Rb2CuF5 (P4/mmm), neutral fluorine vacancy defect (5-fold site), 32-atom cell, from the pure elements; GGA-PBEsol; formation energy E_f 1.84 eV
Ti5Re3 (Pmm2); r²SCAN; mass density 10.54 g/cm³; ⟨dNN⟩ 2.673 Å; a-axis lattice constant 3.103 Å; unit-cell parameter b 6.245 Å; unit cell dimension c 6.485 Å; average nearest-neighbor distance around Re (CN = 8) 2.679 Å
RhCu3Al6 (P3m1), (11-20) surface, 4.1 Å film; r²SCAN; D(E) averaged from about 0.2 eV below to about 0.2 eV above EF 0.464 states/eV per atom
ordered Cd0.625Zn0.375Se (Cm), neutral zinc vacancy defect (site 2 of 3), 32-atom cell, from the pure elements; LDA (remark: doubtful: it includes the strain energy of another functional's geometry); formation energy E_f 3.24 eV